Computed values

r²SCAN-D4//ωB97X-D3(BJ) run on Cl⁻ + ZrCl3·py channel in gas-phase DEA to the pyridine adduct ZrCl4·py, py: pyridine (remark: not checked against measurements) finished: thermochemical threshold energy at 0 K = 1.02 eV
CCSD(T)//ωB97X-D3(BJ) run on reaction VOBr3(g) + e⁻ → VBr3(g) + O⁻(g) (remark: not checked against measurements; some of this molecule's thresholds have a large triples correction) finished: thermochemical threshold energy at 0 K = 4.71 eV
ωB97M-V//ωB97X-D3(BJ) run on reaction IrF3Cl(g) + e⁻ → IrF3⁺(g) + Cl(g) + 2e⁻ (remark: not checked against measurements; includes a large, rough spin-orbit shift; a ground state's spin is unsure) finished: thermochemical threshold energy at 0 K = 13.62 eV
PBE0-D3(BJ)//ωB97X-D3(BJ) run on gas-phase dissociative electron attachment e⁻ + MoOCl(OtBu) → MoOCl⁻ + OtBu (remark: not checked against measurements; a ground state's spin is unsure) finished: thermochemical threshold energy at 0 K = 2.85 eV